formula & symmetry & case & theory & isotropic hyperfine parameter a for ¹¹B [MHz] & A_dip(¹¹B) (A∥ = A_iso + 2A_dip) [MHz] & ¹¹B quadrupolar coupling constant CQ [MHz] & net spin within the atom's Voronoi cell [electrons] \\
\hline
boron nitride & F-43m & Si(B)-Si(B) associate, charge +1, spin 1/2, about C2v symmetry, nucleus: B with 4 N at 1.53 to 1.58 Å, 2.55 Å from the atom with the most spin, mean of 2 alike & DD-PBE0 on HSE06 geometries & 7.98 & 1.52 & -0.51 & 0.036 \\